Computed values

oxygen vacancy near the a-Al2O3/a-InGaZn4O7 interface, layer: amorphous Al2O3, distance from interface 2: 0.4 Å, bonded atoms: 2 Al + 1 In by HSE06 (remark: one site in one model; shallow levels aren't counted; a nearby site is lower; a lower state of another sort isn't counted; includes a wider rearrangement of the stack; a lower structure may be missing) -> q for E_VBM ≤ EF ≤ E_CBM in a-InGaZn4O7 2 e
oxygen vacancy near the a-HfO2/a-InGaZn4O7 interface, z = 1.8 Å into a-HfO2 (z = 0 at interface 1), bonding neighbors: 3 Hf by r2SCAN (remark: one site in one model; shallow levels aren't counted; the defect moves or rebonds away from this site; a lower structure may be missing) -> q for E_VBM ≤ EF ≤ E_CBM in a-InGaZn4O7 2 e